Simulation summary

HSE06 hybrid DFT run on Nd2AlGaO6 (R-3, #148) finished: magnetic moment per atom = 0.60 μB per atom